{"formula": "a-SiO2 terminated by OH at an areal density of 4.1 nm⁻²", "case": "band of the O-H stretch of OH bonded to Si (one mode per cell) at the reacting site after the step O-H* + (O)2HfCl2* → (O)3HfCl* + HCl (earlier: HfCl4 binds at O-H and loses Cl as HCl, then the grafted group loses Cl as HCl to another O-H), slab model with a cell area of 1.5 nm²", "xc": "PBEsol", "remark": "one small patch, and a learned potential made the glass; the product may have lower forms", "⟨d⟩ of the stretching bonds [Å]": 0.970}
{"formula": "In-Ga-Zn oxide (amorphous, 1:1:4 metal atomic ratio)", "case": "Zn atom (bonded to 4 O; 2.76 Å from the defect) at interstitial H (charge -1; as a hydroxyl; nearest metals In at 2.5 Å, Zn at 2.7 Å, Zn at 2.7 Å, Zn at 2.7 Å and Zn at 2.7 Å)", "xc": "r2SCAN", "remark": "such values missed their lab check; a learned potential made the glass; metals trap two of the electrons, and in HSE06 such forms are almost never as stable as charge +1; includes a lasting rearrangement of the glass", "QCC C_Q for Zn-67 [MHz]": 16.5, "quadrupole asymmetry parameter η": 0.12}
{"formula": "isolated Al adatom on the bare GaN(10-10) surface", "xc": "rev-vdW-DF2", "remark": "the same calculation in r2SCAN+rVV10 missed its lab check on barriers", "lowest-barrier direction's hop activation energy [eV]": 0.352, "hopping diffusion barrier along the second easiest direction [eV]": 1.471}
{"formula": "free-standing (101) slab of tetragonal (P42/nmc) HfO2 with 5 cation layers", "case": "Miller indices refer to a 3.6 × 3.6 × 5.2 Å cell, 2 O per 45 Å² cell on each surface replaced by 2 F each", "xc": "r2SCAN+rVV10", "remark": "the same calculation in HSE06 missed its lab check; it may have no barrier to the lower form; only metastable; the k-mesh can miss a band edge", "E_vac − E_VBM(bulk) averaged over both surfaces [eV]": 9.21}
{"formula": "GaAs(100)-(2×2), ending in As dimers with one H each", "case": "etch step *AsH + HCl(g) → Cl (on 2 Ga) + *AsH-H (HCl splitting its H-Cl bond), in-plane supercell area: 1.28 nm2", "xc": "transition-state theory on HSE06-D3(BJ)//r2SCAN+rVV10", "remark": "not checked against measurements", "log10 r (r in s⁻¹ per free site) from the gas phase at 1 Torr, 25 °C": -6.8, "log10 r (r in s⁻¹ per free site) from the gas phase at 1 Torr, 250 °C": -2.5, "log10 r (r in s⁻¹ per free site) from the gas phase at 1 Torr, 600 °C": -0.1, "log10 of the unimolecular rate constant in s⁻¹ at 25 °C, adsorbed state to transition state": -3.6, "log10 of the unimolecular rate constant in s⁻¹ at 250 °C, adsorbed state to transition state": 3.2, "log10 of the unimolecular rate constant in s⁻¹ at 600 °C, adsorbed state to transition state": 6.9}
{"formula": "AlSb", "sg": "F-43m", "case": "As on Sb's site, neutral", "xc": "r2SCAN", "As displacement from the ideal lattice site [Å]": 0.00}
{"formula": "thermal ALD of CoSi on Co/Si-terminated CoSi(100) from CoH(PF3)4, then SiHCl3, then H2", "case": "doses: 10 Pa for 2 s then 100 Pa for 10 s then 100 Pa for 10 s, with 5 s purges", "xc": "a mean-field microkinetic model on optB88-vdW//rev-vdW-DF2 (worse than guessing on published processes)", "remark": "this model missed its lab check; growth from the precursor alone may be false; no growth of CoSi, with solid CoP2 favoured; that may be false, as this functional puts deposition too far uphill", "net per-cycle Co growth at 200 °C [atoms/nm²]": 0.013, "net per-cycle Si growth at 200 °C [atoms/nm²]": 0.013}
{"formula": "gaseous RhOBr", "case": "name: bromooxorhodium", "xc": "binary-encounter-Bethe (BEB) theory on Hartree-Fock orbitals with an ωB97M-V threshold", "remark": "not checked against measurements; its ionization threshold is unsure; Hartree-Fock's electronic state may differ from DFT's", "total electron ionization (EI) cross-section maximum [Å²]": 9.84, "electron energy at the ionization cross section maximum [eV]": 76}
{"formula": "SiO2/4H-SiC(11-20)", "case": "C atom (bonded to 4 Si at 1.75 to 1.93 Å; 1.7 Å from the defect's centre; 2.3 Å into the 4H-SiC from the interface) at a Si dangling bond (backed by three C) (charge +1; 1.1 Å into the 4H-SiC from the interface) in a stack", "xc": "PBEsol ΔSCF on HSE06 geometries", "remark": "atoms' shifts narrowly missed their lab check; one small model of the interface", "XPS binding-energy shift of C 1s from the same atom's defect-free value [eV]": 1.06, "initial-state C 1s binding energy shift relative to the same atom in the defect-free structure [eV]": 1.18, "C 1s ΔBE, final-state part (with defect minus without, same atom) [eV]": -0.12}
{"formula": "the reaction WOI2* → WI2* + O* on W(110)", "xc": "rev-vdW-DF2", "remark": "this method missed its lab check; further bonds break past the saddle", "energy barrier for the surface reaction from the adsorbed initial state [eV]": 0.76}
{"formula": "amorphous In-Ga-Zn oxide (In:Ga:Zn = 1:3:6)", "case": "Ga atom (bonded to 4 O; 2.50 Å from the defect) at an O vacancy (charge +2; the missing O was bonded to 1 Ga and 3 Zn; nearest metals Zn at 2.2 Å, Ga at 2.5 Å, Zn at 2.6 Å, Zn at 2.7 Å and Zn at 3.4 Å)", "xc": "HSE06 on r2SCAN geometries", "remark": "such values missed their lab check; a learned potential made the glass", "⁷¹Ga quadrupole coupling C_Q (eQV_zz/h) [MHz]": 17.3}
{"formula": "rutile SnO2", "sg": "P42/mnm", "case": "Al on Sn's site next to F on O's site, in its lowest form at each charge", "xc": "HSEsol", "remark": "the supercell may bias an open shell's anisotropy; not checked against measurements", "rate of change of the formation energy with equibiaxial tensile strain in (001), charge +1, Fermi level at the top of the valence band [meV/%]": 79, "strain coefficient of the formation energy for uniaxial stress along [100], tension positive, charge state q = +1, EF = VBM [meV/%]": 16}
{"formula": "a-InGaZnO4 obtained at a quenching rate of 270 K ps⁻¹", "case": "O atom (bonded to 3 In and 1 Zn; 3.32 Å from the defect) at an O vacancy holding one H (charge +1; as H on metal; the missing O was bonded to 2 In and 2 Ga; nearest metals Ga at 1.8 Å, In at 2.1 Å, Ga at 2.3 Å, In at 2.5 Å and In at 3.6 Å)", "xc": "LAK on r2SCAN geometries", "remark": "such values missed their lab check; a learned potential made the glass; the sign means little, as η is near 1", "¹⁷O quadrupolar coupling constant C_Q [MHz]": -1.78}
{"formula": "gaseous (1,3-cyclohexadiene)(methylcyclopentadienyl)iridium (Ir(MeCp)(chd))", "case": "C atom (bonded to 3 C and Ir), free molecule", "xc": "r2SCAN ΔSCF on r2SCAN+rVV10 geometries", "remark": "its lab check passed, but lacked some of these elements", "C 1s photoelectron peak position on a vacuum-referenced binding-energy scale calibrated with one experimental line [eV]": 290.40, "XPS chemical shift of C 1s vs. C bonded to 4 H in CH4(g) [eV]": -0.44, "initial-state component of the C 1s binding energy shift with respect to C coordinated by 4 H atoms in gaseous CH4 [eV]": 1.37, "screening term in ΔEB(C 1s) relative to C bound to 4 H in CH4(g) [eV]": -1.81}
{"formula": "cubic calcium fluoride", "case": "nitrogen on the fluorine site", "xc": "r2SCAN", "shortest N–F bond length, q = +3 [Å]": 1.39, "off-centre displacement of the N atom at charge +3 [Å]": 0.17, "shortest N–F bond length, q = +2 [Å]": 1.50, "off-centre displacement of the N atom at charge +2 [Å]": 0.38, "shortest N–F bond length, q = +1 [Å]": 1.49, "off-centre displacement of the N atom at charge +1 [Å]": 1.03}
{"formula": "decomposition of adsorbed Al(CH3)2 to adsorbed Al(CH3) and adsorbed CH3 on the Ru(10-11) surface", "xc": "optB88-vdW//rev-vdW-DF2", "remark": "the same calculation in rev-vdW-DF2 missed its lab check", "energy barrier for the surface reaction from the adsorbed initial state [eV]": 0.02}
{"formula": "diamond cubic silicon", "case": "aluminum on a lattice site complexed with aluminum on a lattice site, charge -1, spin 1/2, about D3d symmetry, nucleus: Si with 4 Si at 2.35 to 2.36 Å, 3.74 Å from the atom with the most spin, mean of 6 alike", "xc": "PBEsol on HSE06 geometries", "remark": "the isotropic part lacks core polarization", "A_iso(²⁹Si) [MHz]": -14.6, "axial component b of the ²⁹Si hyperfine tensor (A∥ = a + 2b) [MHz]": -3.59}
{"formula": "gas-phase dissociation GeH(NMe2)2⁻ → Ge(NMe2)2 + H⁻", "xc": "ωB97M-V//ωB97X-D3(BJ)", "remark": "not checked against measurements", "energy of dissociation at 0 K [eV]": 2.20}
{"formula": "SiH3Cl/PtSi(011), Si-terminated, axes b < a < c", "xc": "rev-vdW-DF2", "internal Si-H bond length of the adsorbate [Å]": 1.49, "internal Si-Cl bond length of the adsorbate [Å]": 2.08}
{"formula": "cubic cobalt aluminide", "sg": "Pm-3m", "case": "substrate-free layer, 0.2 nm thick, parallel to the (110) plane, thickness of 1 atomic plane", "xc": "PBEsol", "maximum magnetic moment per atomic site [Bohr magnetons]": 1.17, "lowest site magnetic moment (largest moment taken as positive) [Bohr magnetons]": -0.04, "net magnetic moment per 2-atom cell (sum of atomic moments) [Bohr magnetons]": 1.13}
{"formula": "pristine Co(0001)", "case": "surface Co atom (bonded to 9 Co, and to F and Mo of the adsorbate; level with the adsorbate-free surface's top heavy atom) beside reacted MoF6 (split into F5Mo (on Co) and F (on Co)), adsorbate coverage of 1.19 per nm²", "xc": "r2SCAN on r2SCAN+rVV10 geometries", "remark": "other products may be lower", "initial-state Bader charge of Co (no core hole) [e]": 0.08, "net Bader charge of the core-ionized cobalt atom, core-hole charge included [e]": -0.04, "ground-state spin moment localized on Co [Bohr magnetons]": 1.76, "site-resolved Co spin moment after core-hole creation [Bohr magnetons]": 0.28}
{"formula": "zincblende SiGe", "case": "gallium on the silicon site complexed with a vacant silicon site, chemically ordered alloy, total spin moment of 1 μ_B in the 0 charge state and 0 μ_B in the -1 charge state", "xc": "DD-r2SCAN", "remark": "the same atoms are lower as another defect; the spin is unsure; may be a broken-symmetry spin state; such values missed their lab check", "vertical emission energy for radiative capture of an electron by the defect in charge state 0 [eV]": 0.76, "vertical defect-to-conduction-band transition energy, initial charge -1 [eV]": 0.91, "Eem for hole capture at q = -1 (vertical, if radiative) [eV]": 0.19, "E_abs for hole photoemission to the valence band from q = 0 (vertical) [eV]": 0.34}
{"formula": "amorphous Ta2O5 with 4.7 OH per nm²", "case": "reaction Ru(dmbd)(CO)3 → Ru(dmbd)(CO)2* + CO (Ru(dmbd)(CO)3 = tricarbonyl(2,3-dimethylbutadiene)ruthenium), 1.27 nm² cell, gas at 10 Pa", "xc": "transition-state theory on r2SCAN+rVV10", "remark": "this method missed its lab check on sticking probabilities; one patch of a glass that a learned potential made; other bonds change too; the slab has a lower form", "Arrhenius activation energy at 250 °C, relative to the adsorbed state [eV]": 1.76, "log10 of the prefactor of the reaction from the adsorbed state in s⁻¹ at 250 °C": 13.5, "lg(k/s⁻¹) for the reaction starting from the adsorbed state, 250 °C": -3.5, "common logarithm of the rate coefficient for the reverse process (per second) at 250 °C": 7.0, "log10 of the reaction probability per impingement at T = 250 °C": -11.5}
{"formula": "gaseous AlMe3(thf)", "case": "name: trimethyl(tetrahydrofuran)aluminium", "xc": "ωB97M-V without VV10//ωB97X-D3(BJ)", "magnitude of the dipole moment [D]": 5.54}
{"formula": "gas-phase reaction W(SiMe3)Cl5 → WCl5 + SiMe3", "xc": "CCSD(T)//PBE0-D3(BJ)", "remark": "not checked against measurements; spin-orbit coupling is treated only roughly", "bond dissociation enthalpy at 298 K [kJ/mol]": 145.8}
{"formula": "wurtzite aluminum nitride", "case": "boron on the aluminum site, charge +1, spin 1/2, about Cs symmetry, nucleus: B with 3 N at 1.53 Å, part of the defect, 2.7 Å from the atom with the most spin", "xc": "r2SCAN on HSE06 geometries", "remark": "in a test radical the isotropic part was over 25% off the all-electron value", "isotropic component of the boron-11 hyperfine interaction [MHz]": -0.36, "b(¹¹B) (A∥ = a + 2b) [MHz]": 0.61}
{"formula": "cyclo[CH2CH2CHCHCH2CHCHCH] surface species on rhodium (211)", "xc": "rev-vdW-DF2", "sum of net atomic Bader charges over the adsorbate [e]": -0.12, "Δφ on adsorption at 1.07 nm² per adsorbate [eV]": -0.93, "wavenumber of the stiffest harmonic adsorbate mode [cm-1]": 3037}
{"formula": "the gas-phase dissociative ionization e⁻ + Au(PMe3) → Au⁺ + PMe3 + 2 e⁻", "xc": "r2SCAN-D4//ωB97X-D3(BJ)", "remark": "not checked against measurements", "thermochemical onset at 0 K [eV]": 11.33}
{"formula": "oxygen vacancy (V_O) close to the interface between amorphous Al2O3 and amorphous InGa3Zn2O8", "case": "6.7 Å into the amorphous InGa3Zn2O8 from interface 2, total charge 0, reaction: the O vacancy + H2 → 2 H on its cations", "xc": "r2SCAN + transition-state theory with a kT/h prefactor", "remark": "one path at one site in one model; not checked against measurements", "order of magnitude, log10(k/s⁻¹), of the forward rate with zero-point vibrational energy correction at 125 °C": 0.1, "order of magnitude, log10(k/s⁻¹), of the forward rate with zero-point vibrational energy correction at 400 °C": 5.6, "common logarithm of the zero-point-corrected back-reaction rate in s⁻¹ at 125 °C": 3.4, "common logarithm of the zero-point-corrected back-reaction rate in s⁻¹ at 400 °C": 7.5}
{"formula": "HfSiO4", "sg": "I41/amd", "case": "Al on Si's site, charge 0, spin 1/2, about Cs symmetry, nucleus: O with 1 Al at 1.82 Å and 2 Hf at 2.20 to 2.35 Å, with the most spin", "xc": "PBEsol on HSE06 geometries", "remark": "a lower, rearranged state exists", "a_iso(¹⁷O) [MHz]": -18.5, "b(¹⁷O) in A∥ = a + 2b [MHz]": -70.0, "oxygen-17 quadrupole coupling constant (QCC) [MHz]": -6.82, "Voronoi spin population of the atom [electrons]": 0.481}
{"formula": "reaction Al(N(CH3)2)2* + TiCpCl3* → Al(N(CH3)2)2Cl* + TiCpCl2* on Al-terminated γ-TiAl(110)", "xc": "harmonic transition-state theory on RPBE//rev-vdW-DF2", "remark": "may include the slab's own magnetism; close to its periodic image, so may depend on the cell's size", "log10 of the reverse rate constant in s⁻¹ at 300 °C, per site at unit coverages": 3.5}
{"formula": "single Zn atom on unsupported 1H-phase WS2 monolayer with one substitutional O at an upper-face S site", "case": "adsorption from the upper side, relaxed", "xc": "r2SCAN+rVV10", "remark": "this method missed its lab check", "z coordinate relative to the sheet's mid-plane [Å]": 3.58}